DFT results

Compound; Space group; System; Theory; Remark; Result
Sb2F7; P2_1/m; -; r2SCAN+rVV10; -; net magnetic moment 0.00 μB per atom
Ga2MoO6; Pbcn; -; G0W0 with spin-orbit coupling; -; computed band gap 3.25 eV
Sr8RhZr7O24; P-1; (201) surface; DFT-r2SCAN; perhaps lowered by a distortion; surface energy 1.31 J/m²
ZnIn2SnP4; I-4; (123) surface; r2SCAN+rVV10; -; surface energy 1.04 J/m²